{"formula": "clean Si(100) surface with the p(2×2) buckled-dimer reconstruction", "case": "one impact of a neutral 25 eV Kr atom, 0° off-normal, 0 K slab, initial line of flight 1.79 Å from Si in the top layer and 0.84 Å from Si at z = 1.4 Å, depth z positive into the slab from the outermost host atom", "xc": "r2SCAN molecular dynamics", "remark": "one trajectory, not a mean", "depth of the incident particle at 1.3 fs [Å]": -3.45, "depth of the incident particle at 9.8 fs [Å]": -2.80, "depth of the incident particle at 18.5 fs [Å]": -2.15, "depth of the incident particle at 27.2 fs [Å]": -1.51, "depth of the incident particle at 36.3 fs [Å]": -0.86, "depth of the incident particle at 46.3 fs [Å]": -0.23}
{"formula": "initially bare W(110) after adding 14.2 F per nm²", "case": "one impact of a neutral 15 eV Ar atom, incident along the normal, aimed at a point 0.1 Å from the middle of the widest gap between the top atoms, on a line that passes 1.92 Å from F 1.6 Å above the top and 1.74 Å from F 1.2 Å above the top, slab at 0 K, depths below the host's highest atom, negative above it", "xc": "r2SCAN molecular dynamics", "remark": "one trajectory, not a mean", "depth of the incident particle at 55.1 fs [Å]": -1.61, "depth of the incident particle at 69.2 fs [Å]": -2.17, "depth of the incident particle at 82.9 fs [Å]": -2.81, "depth of the incident particle at 96.1 fs [Å]": -3.45, "depth of the incident particle at 109.1 fs [Å]": -4.08}